Simulation summary

According to DFT-r2SCAN, CrPt7 (I4/mmm) ([001] axis strained uniaxially by -3%) has a volume of 15.0 Å3/atom.